Computed values

Calculations on a zirconium–oxygen defect pair (Zr_Hf–O_i) in HfO2 (hafnium oxide) [Pca21] (charge -1, spin 1/2, about C1 symmetry) with DD-PBE0 on HSE06 geometries (remark: this charge is never the stable one; the electron may be partly the host's own) yield a total net spin on hafnium atoms of -0.03 electrons, a total net spin on oxygen atoms of 1.00 electrons and a total net spin on zirconium atoms of 0.02 electrons.